Computed values

| Compound | Functional | Remark | Dissociation energy at 0 K [eV] |
|---|---|---|---|
| WF5 + NCO⁺ product channel in the gas-phase dissociation of WF5(NCO)⁺ | ωB97M-V//ωB97X-D3(BJ) | not checked against measurements | 3.97 |
| the gas-phase dissociation RuO2F2⁺ → RuO2F + F⁺ | ωB97M-V//ωB97X-D3(BJ) | not checked against measurements | 9.35 |